{"formula": "HfTi4C2N3", "sg": "Imm2, orthorhombic", "case": "(001) plane strained biaxially by -1%", "xc": "PET-OMat-S (machine-learned potential)", "strain energy [meV per atom]": 3.632, "average in-plane normal stress (+ tensile, − compressive) [GPa]": -5.713}
{"formula": "ordered Ta0.5Nb0.5P", "sg": "Imm2, orthorhombic", "case": "+4.5% axial strain along [010] at fixed cross-section", "xc": "WC", "strain energy [meV per atom]": 32.69, "uniaxial stress (tension positive) [GPa]": 14.22}